Computed values

At the r2SCAN meta-GGA level, a Ga atom (bonded to 4 O; 2.79 Å from the defect) at an O vacancy holding one H (charge -1; as H on metal; the missing O was bonded to 2 In and 1 Zn; nearest metals In at 1.6 Å, In at 1.8 Å, Zn at 2.2 Å, Zn at 2.6 Å and In at 3.4 Å) in low-density amorphous structure of InGaZnO₄ at 5.24 grams per cubic centimetre (remark: not checked against measurements; a learned potential made the glass; metals trap two of the electrons, and in HSE06 such forms are almost never as stable as charge +1; without the cell's charged background, about 0.2 eV higher per unit of positive charge; with the core hole its sign may differ) shows an initial-state Ga 1s binding energy relative to the average for gallium in the defect-free film of -0.27 eV and a Ga 1s BE shift (initial state only, same atom, defective minus pristine) of -0.18 eV.